When FeCoB2 [Pmc21] is calculated with GGA-PBEsol, the density of electronic states g(E) within roughly 0.2 eV on either side of the Fermi level is 0.582 states/eV per atom, the DOS spin polarization near EF is -63.23 % and the largest local magnetic moment (spin contribution) is 1.009 μB. When VNbO4 [Cmmm] (+1% equibiaxial strain in (100)) is calculated with GGA-PBE, the density of electronic states g(E) within roughly 0.2 eV on either side of the Fermi level is 0.583 states/eV per atom, the DOS spin polarization near EF is 87.40 %, the largest local magnetic moment (spin contribution) is 1.645 μB, the strain energy is 2.906 meV atom⁻¹ and the mean in-plane normal stress in the tension-positive convention is 4.311 GPa. When TiMoS4 [P2/m] is calculated with PBE+D3(BJ), the density of electronic states g(E) within roughly 0.2 eV on either side of the Fermi level is 0.540 states/eV per atom. We ran GGA-PBE on Zr6FeTe2 [P-62m] and found that its density of electronic states g(E) within roughly 0.2 eV on either side of the Fermi level is 0.830 states/eV per atom. When WCu [P4/nmm] is calculated with GGA-PBEsol, the density of electronic states g(E) within roughly 0.2 eV on either side of the Fermi level is 0.559 states/eV per atom and the average band velocity magnitude at EF is 4.125 10⁵ m/s. When CaTaFe4 [F-43m] (+2% biaxial strain in the (001) plane) is calculated with GGA-PBEsol, the density of electronic states g(E) within roughly 0.2 eV on either side of the Fermi level is 0.748 states/eV per atom, the DOS spin polarization near EF is 13.91 %, the largest local magnetic moment (spin contribution) is 1.747 μB and the mean in-plane normal stress in the tension-positive convention is 3.549 GPa. When a sheet of ZrVS4 is calculated with GGA-PBE, the density of electronic states g(E) within roughly 0.2 eV on either side of the Fermi level is 0.498 states/eV per atom, the DOS spin polarization near EF is 80.44 % and the largest local magnetic moment (spin contribution) is 0.910 μB. When TaMo3 [Pm-3n] is calculated with GGA-PBE, the density of electronic states g(E) within roughly 0.2 eV on either side of the Fermi level is 0.865 states/eV per atom. We ran vdW-DF-C09 on TiWO4 [I-4m2] (constrained to the NbWO4 lattice) and found that its density of electronic states g(E) within roughly 0.2 eV on either side of the Fermi level is 0.353 states/eV per atom. When B2 TiPd is calculated with GGA-PBEsol, the density of electronic states g(E) within roughly 0.2 eV on either side of the Fermi level is 1.529 states/eV per atom and the average band velocity magnitude at EF is 3.640 10⁵ m/s. When a 2D form of ZrSeTe (uniaxial strain εyy = -1%, y in-plane and ⊥ shortest lattice vector) is calculated with DFT-LDA, the density of electronic states g(E) within roughly 0.2 eV on either side of the Fermi level is 0.300 states/eV per atom, the strain energy is 0.443 meV atom⁻¹ and the 2D uniaxial stress σ (positive in tension) is -0.377 N/m. We ran LDA (VWN) on YRu2P2 [I4/mmm] (-1% uniaxial strain parallel to [001]) and found that its density of electronic states g(E) within roughly 0.2 eV on either side of the Fermi level is 0.372 states/eV per atom.